orthorhombic Mg1 S4 Ta2 (space group Imm2), at 4 GPa | PET-MAD-S 1.6 (machine-learned potential) | bulk modulus K: 100 GPa